Formula & Symmetry & Functional & Result \\
\hline
monoclinic CuCoVO$_{6}$ & P2$_{1}$, monoclinic & DFT (r2SCAN) & calculated direct gap E$_{g}$^dir 0.21 eV \\
trigonal Li$_{7}$Zr$_{4}$N$_{7}$ & P3m1, trigonal & hybrid DFT (HSE06) & calculated direct gap E$_{g}$^dir 1.46 eV; calculated band-gap energy (incl. SOC) 1.18 eV \\